First-principles data

Ba2Sr2Bi2O [I4/mmm] / r2SCAN+rVV10 / E<sub>form</sub>: -1.78 eV/atom
Cd<sub>2</sub>ZnO<sub>3</sub> (cadmium zinc oxide) [Imm2] / DFT (r2SCAN) / E<sub>form</sub>: -1.31 eV/atom
cubic AlKO<sub>2</sub> / DFT (r2SCAN) / E<sub>form</sub>: -2.75 eV/atom; vs measured: AlKO2 (Pbca): formation enthalpy -1141 kJ/mol (298 K)
Mg<sub>2</sub>ZnAs<sub>2</sub> (magnesium zinc arsenide) [P3m1] / DFT (r2SCAN) / E<sub>form</sub>: -0.61 eV/atom
TlTmTe<sub>2</sub> (thallium thulium telluride) [R-3m] / HSE06+D3 / E<sub>form</sub>: -1.19 eV/atom
ordered Ge<sub>0.875</sub>Si<sub>0.125</sub>Te [Fm-3m] / r2SCAN+rVV10 / E<sub>form</sub>: 0.01 eV/atom
Rb<sub>2</sub>Se<sub>2</sub> (rubidium selenide) [P-62m] / DFT (r2SCAN) / E<sub>form</sub>: -1.11 eV/atom
TlNbSe<sub>2</sub> (thallium niobium selenide) [P-6m2] / DFT (r2SCAN) / E<sub>form</sub>: -0.82 eV/atom
Ag3PO4 [P-3m1] / DFT (r2SCAN) / E<sub>form</sub>: -1.22 eV/atom; vs measured: Ag3PO4 (P-43n): formation enthalpy -1005 kJ/mol, or -1.302 eV/atom (298 K)
Sc<sub>6</sub>MnSb<sub>2</sub> (scandium manganese antimonide) [P-62m] / DFT (r2SCAN) / E<sub>form</sub>: -0.65 eV/atom
intermetallic ScNi<sub>4</sub>Au [F-43m] / DFT (r2SCAN) / E<sub>form</sub>: -0.38 eV/atom
intermetallic Tm<sub>2</sub>Ni<sub>3</sub>In<sub>5</sub> [Cmc2<sub>1</sub>] / DFT (r2SCAN) / E<sub>form</sub>: -0.43 eV/atom
Cu<sub>3</sub>Mn<sub>3</sub>S<sub>8</sub> (copper manganese sulfide) [R-3m] / DFT (r2SCAN) / E<sub>form</sub>: -0.63 eV/atom
Ca<sub>2</sub>SbF [Pmmn] / DFT (r2SCAN) / E<sub>form</sub>: -2.29 eV/atom
Cr<sub>3</sub>B<sub>4</sub> (chromium boride) [Immm] / DFT (r2SCAN) / E<sub>form</sub>: -0.38 eV/atom; vs measured: formation enthalpy -281.2 kJ/mol (orthorhombic, 298 K)
CaTiO3 [R-3], no spin / DFT (r2SCAN) / E<sub>form</sub>: -3.40 eV/atom; vs measured: CaTiO3 (Pnma): formation enthalpy -1660.6 kJ/mol (298 K)
wurtzite-stannite MgCu<sub>2</sub>SiS<sub>4</sub> / hybrid DFT (HSE06) / E<sub>form</sub>: -0.86 eV/atom
Ti<sub>4</sub>CoSb<sub>2</sub> (titanium cobalt antimonide) [I4/mcm] / DFT (r2SCAN) / E<sub>form</sub>: -0.50 eV/atom
U<sub>3</sub>O<sub>10</sub>H<sub>2</sub> [P-1] / DFT (r2SCAN) / E<sub>form</sub>: -2.80 eV/atom
Gd<sub>4</sub>Te<sub>7</sub> (gadolinium telluride) [P-42m] / DFT (r2SCAN) / E<sub>form</sub>: -1.49 eV/atom
SrSn<sub>3</sub>Te<sub>4</sub> (strontium tin telluride) [R-3m] / r2SCAN+rVV10 / E<sub>form</sub>: -0.68 eV/atom
Pb<sub>2</sub>PtO<sub>4</sub> (lead platinum oxide) [Pbam] / r2SCAN+rVV10 / E<sub>form</sub>: -1.05 eV/atom
Lu<sub>4</sub>Hf<sub>3</sub>O<sub>12</sub> (lutetium hafnium oxide) [P-1] / DFT (r2SCAN) / E<sub>form</sub>: -3.85 eV/atom
Mg<sub>2</sub>BaSi<sub>2</sub>O<sub>7</sub> [C2/c] / DFT (r2SCAN) / E<sub>form</sub>: -3.15 eV/atom